Calculations on triclinic Si₄As₃NO₂ [P1] with DFT-r2SCAN yield a median energy of the optical transitions of 5.175 eV.